crystal; symmetry; case; functional; remark; calculated band gap E_g [eV]; expt.
monoclinic Cd₃STe₂; Cm, No. 8; biaxial ε_∥ = -1.2%, (001) plane; r2SCAN; -; 0.68; -
hexagonal Be₃AlPBi₂; P6̄m2, No. 187; under 4 GPa; WC; -; 0.00; -
orthorhombic scandium indium nitride (ScInN₂); Pmmn, No. 59; -; PW91; -; 1.66; -
tetragonal barium strontium hafnium oxide (BaSrHf₂O₆); P4/mmm, No. 123; biaxial ε_∥ = -1.6%, (110) plane; PBEsol; -; 3.50; -
tetragonal Th-Ag compound Th₂Ag; I4/mcm, No. 140; -; r2SCAN+D3(BJ)-ATM; -; 0.00; band gap = 0 eV (a metal, no gap)
cubic BaSnO3; Pm-3m; +2.4% biaxial strain in the (110) plane; PW91; doubtful: the gap is so narrow that the bands may be crossed or inverted; 0.03; unstrained BaSnO3 (Pm-3m): band gap = 3.0 eV
orthorhombic hafnium zirconium oxide (HfZr₃O₈); Amm2, No. 38; biaxial ε_∥ = +1.5%, (001) plane; HSE06@PBE; -; 5.86; -
rhombohedral Mg-La-Ni compound Mg₂LaNi₉; R3̄m, No. 166; biaxial ε_∥ = +1%, (0001) plane; optB88-vdW; -; 0.00; -
cubic cesium tin sulfide (Cs₄SnS₄); P4̄3m, No. 215; uniaxial strain ε = +1.5% along [110]; PBE+SOC; -; 2.14; -
monoclinic hafnium molybdenum oxide (HfMoO₅); C2/m, No. 12; uniaxial strain ε = -0.8% along [100]; HSE06@PBE; -; 3.63; -
tetragonal chromium molybdenum sulfide (CrMoS₆); P4/mmm, No. 123; under 4 GPa; PBEsol; -; 0.00; -
tetragonal cerium zirconium oxide (Ce₃ZrO₈); P4/mmm, No. 123; -; HSE06; -; 3.53; -